Computed values

DFT (r2SCAN) predicts that an O vacancy in a TiN(001)/amorphous Al2O3/TiN(001) stack (2.2 Å from the outermost atomic plane of the electrode at interface 1, coordinated by 3 Al and 1 Ti, 8.6×10¹³ cm⁻²) (remark: one site in one model; includes a wider rearrangement of the stack; not checked against measurements) has a scavenging energy to move this site's O into the electrode (negative if favourable), on an inner site of the electrode's N, which is pushed towards the interface or into it of 6.38 eV.